First-principles data

Compound & Space group & Functional & V/N [A^3/atom] \\
\hline
RuCoNiSi₆ & I4mm & PBEsol & 13.4 \\